| Crystal | Symmetry | Case | Functional | Electrons' deformation potential [eV] |
|---|---|---|---|---|
| tetragonal GeO2 | - | temperature: 300, bands: hse06, carriers: electrons, doping: 19 | strained cells' levels (r2SCAN, without spin-orbit coupling) | 13.7 |
| SiAsTe | Pnna | temperature: 600, bands: hse06, carriers: electrons, doping: 19 | strained cells' levels (r2SCAN, without spin-orbit coupling) | 2.0 |
| MgSb | Pbca, orthorhombic | temperature: 300, bands: hse06, carriers: electrons, doping: 19 | strained cells' levels (r2SCAN, without spin-orbit coupling) | 0.9 |
| AuSr2Sb | Fm-3m, cubic | temperature: 300, bands: hse06, carriers: electrons, doping: 19 | strained cells' levels (r2SCAN, without spin-orbit coupling) | 3.0 |
| tetragonal scheelite VBiO4 | - | temperature: 900, bands: hse06, carriers: electrons, doping: 19 | strained cells' levels (r2SCAN, without spin-orbit coupling) | 0.9 |
| ordered GaAs0.75P0.25 | P-43m, cubic | - | strained cells' levels (r2SCAN, without spin-orbit coupling) | 8.9 |
| RbCu2TaTe4 | Pma2 | temperature: 300, bands: hse06, carriers: electrons, doping: 19 | strained cells' levels (r2SCAN, without spin-orbit coupling) | 1.4 |
| SnPbS2 | P21/c, monoclinic | temperature: 600, bands: hse06, carriers: electrons, doping: 19 | strained cells' levels (r2SCAN, without spin-orbit coupling) | 2.2 |
| wurtzite CdTe | P63mc | temperature: 900, bands: hse06, carriers: electrons, doping: 19 | strained cells' levels (r2SCAN, without spin-orbit coupling) | 5.3 |
| SnPd3O8 | Pmn21, orthorhombic | - | strained cells' levels (r2SCAN, without spin-orbit coupling) | 4.5 |
| InSbTe | Pnma | temperature: 600, bands: hse06, carriers: electrons, doping: 19 | strained cells' levels (r2SCAN, without spin-orbit coupling) | 4.9 |
| LaLi6As3 | R-3m, rhombohedral | temperature: 900, bands: hse06, carriers: electrons, doping: 19 | strained cells' levels (r2SCAN, without spin-orbit coupling) | 2.6 |
| BiSbTe3 | C2/m, monoclinic | temperature: 600, bands: hse06, carriers: electrons, doping: 19 | strained cells' levels (r2SCAN, without spin-orbit coupling) | 1.3 |
| wulfenite (MoPbO4) | I41/a, tetragonal | temperature: 900, bands: hse06, carriers: electrons, doping: 19 | strained cells' levels (r2SCAN, without spin-orbit coupling) | 0.5 |
| Zr2LaNaN4 | R-3m, rhombohedral | temperature: 300, bands: hse06, carriers: electrons, doping: 19 | strained cells' levels (r2SCAN, without spin-orbit coupling) | 5.8 |
| Sn2ZrSe4 | C2/m, monoclinic | - | strained cells' levels (r2SCAN, without spin-orbit coupling) | 0.7 |